[PET-OMat-S+D3(BJ) (machine-learned potential)] ZnSnS3 (space group P3m1), started as Cm: mean atomic volume = 22 Å3/atom
[revPBE] Sc2InAlO6 (space group P-6m2), on the lattice of Sc2GaAlO6: theoretical smallest direct gap = 3.298 eV
[PET-OMat-S (machine-learned potential)] Pt3Ni5Si4 (space group P3m1), +1.5% (10-10) biaxial strain: mean atomic volume = 13 Å3/atom
[DFT (PBE)] hafnium disilicide (space group I4/mmm): min. optical phonon freq. at Γ (imag. as negative) = 162.1 1/cm